r2SCAN gives Ti3HfAs2 (space group I4mm, no. 107) a density of 7.86 g/cm³, an energy relative to competing phases of 16 meV per atom, an E_coh per atom of 5.31 eV atom⁻¹ and an electronic DOS g(EF) of 0.50 per eV per atom.

r2SCAN gives VB (space group Fm-3m) a density of 5.27 g/cm³, an E_coh per atom of 5.92 eV atom⁻¹ and an electronic DOS g(EF) of 0.235 per eV per atom. As measured, VB (Cmcm) has a density of 5.6 g/cm³.